Calculated properties

1. amorphous 2:1:1 indium-gallium-zinc oxide, O atom (neighbours Zn at 1.93 Å (which has 4 O), In at 2.09 Å (6 O), In at 2.13 Å (5 O); 2.51 Å from the defect) at an O vacancy with one H 2.6 Å away (charge -1; as H on metal; the missing O was bonded to 2 In and 2 Zn; the metals nearest to the vacant site are Zn at 1.6 Å, In at 1.9 Å, In at 2.1 Å, Zn at 2.5 Å and Zn at 3.5 Å): LAK on r2SCAN geometries (remark: such values missed their lab check; a learned potential made the glass; metals trap two of the electrons, and in HSE06 such forms are almost never as stable as charge +1) quadrupole coupling C_Q of ¹⁷O 4.03 MHz, field-gradient asymmetry η 0.28
2. rutile SnO2 (space group P4_2/mnm), vanadium substituting for Sn, charge 0, spin 1/2, about D2h symmetry, nucleus: V with 6 O at 1.95 to 1.97 Å, part of the defect and with the most spin: DD-PBE0 on HSE06 geometries (remark: not checked against measurements) quadrupole coupling eQVzz/h of ⁵¹V -9.11 MHz
3. rearranged form of amorphous Si3N4 with NH2 and NH, one impact of a neutral 5 eV Cl atom, incident along the normal, aimed at a point 0.1 Å from the highest Si atom, on a line that passes 0.60 Å from H 0.7 Å above the top and 0.66 Å from N at the top, slab at 0 K, depths below the host's highest atom, negative above it: r2SCAN molecular dynamics (remark: one trajectory, not a mean; a learned potential made the glass) distance from the projectile to its nearest atom (at 1.3 fs) 2.99 Å, distance from the projectile to its nearest atom (at 13.3 fs) 2.23 Å, distance from the projectile to its nearest atom (at 25.3 fs) 1.54 Å, distance from the projectile to its nearest atom (at 39.2 fs) 2.08 Å, distance from the projectile to its nearest atom (at 58.4 fs) 2.20 Å, distance from the projectile to its nearest atom (at 80.2 fs) 2.29 Å
4. aqueous cleavage of the Si-Si bond of SiH2-SiH2 in the ring SiH2(SiH2)4 (a cluster model of amorphous silicon) by HF, reactants plus 3 explicit H2O, etchant conc. 1 M, direct non-adduct route: LC-ωPBE-D3(BJ)/SMD//B3LYP-D4 (remark: this method missed its lab check) Gibbs energy barrier at 25 °C (largest rise from the reactants or any minimum reached first) 118.1 kJ/mol, log10 of the Eyring rate per bond in s⁻¹ (25 °C, 1 mol/L of etchant) -7.9
5. single adatom of Ru on Cu(111) with one quarter of its top-layer sites taken by Co: transition-state theory on PBEsol (remark: not checked against measurements; a lower site may have been missed; the added element's arrangement is assumed; the prefactor is assumed, and may be tenfold off) rate per path of exchange with a surface atom (25 °C) 1.7e-08 s⁻¹, rate per path of exchange with a surface atom (100 °C) 0.00017 s⁻¹, rate per path of exchange with a surface atom (250 °C) 6.3 s⁻¹, rate per path of exchange with a surface atom (400 °C) 2100 s⁻¹
6. H diffusion along the Σ9 (114)[1-10] symmetric tilt grain boundary in bcc W: r²SCAN (remark: this method missed its lab check) activation energy including any defect formation (along [1-10]) 0.24 eV, activation energy including any defect formation (along [22-1]) 1.12 eV, activation energy in the easiest direction minus the bulk's 0.02 eV, activation energy in the easiest direction minus the bulk's, plus the segregation energy -1.05 eV
7. reaction Rh(Cp)* + O* → Rh(cyclo[CCHCHCHCH])* + OH* on Rh(100): harmonic transition-state theory on optB88-vdW//rev-vdW-DF2 (remark: the same calculation in rev-vdW-DF2 missed its lab check on barriers) log10 of the forward rate constant in s⁻¹ (200 °C, per site at unit coverages) -2.1, log10 of the forward rate constant in s⁻¹ (300 °C, per site at unit coverages) 0.4, log10 of the forward rate constant in s⁻¹ (400 °C, per site at unit coverages) 2.1
8. (01-12) surface of α-AlF3 at its hexacoordinate site, ligand transfer F* + Al(C2H5)3 → C2H5* + AlF(C2H5)2, which hands C2H5 to a top Al atom (originally bonded to 6 F), surface unit cell of 1.92 nm²: rev-vdW-DF2//r2SCAN+rVV10 (remark: r2SCAN+rVV10 missed its lab check on barriers; a higher saddle may lie on the way; a lower path may exist; a more strongly bound state lies off this path; the product has a lower form) overall barrier (largest rise from any state to a later one, desorption included) 2.44 eV
9. SiH2Cl2 on Si-terminated tetragonal WSi2(112) in the presence of preadsorbed fluorine (14.5 × 10¹⁴ atoms/cm²), 1.24 nm² surface supercell: rev-vdW-DF2 (remark: the surface itself rearranges; the layer rearranges into a lower form than its reference; the layer has a lower arrangement that the search missed; may include a further rebuilding of the surface) longest Cl-Si bond length within the adsorbate 2.07 Å, Si-H bond length within the adsorbate 1.48 Å
10. pristine Al(111), ordered monolayer of the amine C8H19N (R-NH2 → RNH2*, R = octyl), molecular coverage 4.84 nm⁻², 1 per periodic cell: rev-vdW-DF2 (remark: not checked against measurements) work function of the uncoated surface 4.30 eV
11. hexagonal La2O3, Cr substituting for La (CrLa), net magnetization 4 μB (q = -1), 5 μB (q = -2), metastable geometry for q = -1: HSE06 (remark: one charge is never the lowest (negative U); the spin is unsure; such barriers missed their lab check, and real ones can be far lower) classical capture barrier from the configuration-coordinate curves (electron capture at charge -1) 0.00 eV, Marcus capture barrier (electron capture at charge -1) 0.02 eV
12. the gas-phase dissociative electron attachment e⁻ + CuCl(PMe3) → Cu(PMe3)⁻ (as loosely held pieces) + Cl: CCSD(T)//ωB97X-D3(BJ) (remark: not checked against measurements) thermochemical threshold energy at 0 K 4.64 eV
13. (001)-oriented polar orthorhombic Hf0.5Zr0.5O2 (space group Pca2_1) between short-circuited oxygen-terminated RuO2(100) electrodes, 8 cation planes thick, ordered alloy, rutile RuO2 strained to fit the film, abrupt single-domain model, polarization counted from cubic fluorite, with 1 O added for each outermost cation at its top interface, polarized away from the top interface, at the interface that the polarization points toward: r2SCAN+rVV10 (remark: not checked against measurements; the film reconstructed here) areal density of contacts from the film's O to the electrode's Ru 7.6 per nm², shortest length of contacts from the film's O to the electrode's Ru 1.85 Å, mean length of contacts from the film's O to the electrode's Ru 2.00 Å, areal density of contacts from the film's Hf to the electrode's O 5.0 per nm², shortest length of contacts from the film's Hf to the electrode's O 2.04 Å, mean length of contacts from the film's Hf to the electrode's O 2.10 Å
14. SiI3OCH3* → SiI2OCH3* + I* on O-precovered, Si-terminated NbSi2(10-12) (11.7 O/nm²), 1.53 nm² surface supercell: rev-vdW-DF2 (remark: this method missed its lab check on clean surfaces' barriers; the layer has a lower arrangement that the search missed; the surface itself rearranges; the layer rearranges into a higher form than its reference, and a lower one may exist; may include a further rebuilding of the surface; any barrier to entering the layer is left out) energy of the transition state relative to the gas-phase reactant -0.13 eV
15. Pbcn-phase Hf0.75Zr0.25O2 with Si substituting 3.12% of the cations, zero external stress, random alloy modelled by one Hf23Zr8SiO64 SQS: r2SCAN+rVV10 (remark: not checked against measurements) energy relative to the polar Pca21 phase 54.4 meV per formula unit
16. cubic Mo3Si (space group Pm-3n), W substituting for Mo (WMo), chemical potentials bounded by the elemental phases or spontaneous vacancy formation, competing compounds not considered: optB86b-vdW on r2SCAN geometries (remark: not checked against measurements) solution energy (Mo-rich, W from bulk W) 0.34 eV, solution energy (Si-rich, W from bulk W) -0.07 eV